- FeGa12U4 (Im-3m, #229): DFT (r2SCAN) maximum phonon frequency 249 1/cm, average phonon frequency 139 1/cm, first-moment Debye temperature 266 K, maximum phonon gap 55 1/cm, vibrational energy at 0 K 25.8 meV/atom, cv at 298 K 0.221 J g⁻¹ K⁻¹
- N6WZr3 (Cmc21, #36): DFT (r2SCAN) maximum phonon frequency 947 1/cm, zone-center wavenumber νLO of the highest longitudinal mode 946 1/cm, average phonon frequency 395 1/cm, first-moment Debye temperature 758 K, maximum phonon gap 59 1/cm, vibrational energy at 0 K 73.5 meV/atom
- CoPTi (Pnma, #62): DFT (r2SCAN) (remark: may be too low, without LO-TO splitting) maximum phonon frequency 449 1/cm
- gallium antimonate (Cmmm, #65): DFT (r2SCAN) maximum phonon frequency 823 1/cm, zone-center wavenumber νLO of the highest longitudinal mode 796 1/cm, average phonon frequency 407 1/cm, first-moment Debye temperature 781 K, maximum phonon gap 0 1/cm, vibrational energy at 0 K 75.7 meV/atom